Simulation summary

| Crystal | Symmetry | Case | Method | Result | experiment |
|---|---|---|---|---|---|
| FeRu | P63/mmc | (10-12) surface | r2SCAN meta-GGA | surface formation energy 2.43 J/m2 | - |
| Y2Zr2O7 (yttrium zirconate) | P-1, #2 | - | r2SCAN meta-GGA | heat of formation -3.82 eV atom⁻¹ | Y2Zr2O7 (Fm-3m): formation enthalpy = -985.18 kcal/mol (298 K) |
| intermetallic Sc3Ni8Zn3Al2 | Pm-3m, #221 | - | r2SCAN meta-GGA | G 51 GPa; Young modulus 136 GPa | - |
| CaFeC2 (calcium iron carbide) | Amm2, #38 | - | r2SCAN meta-GGA | G 73 GPa; Young modulus 179 GPa | - |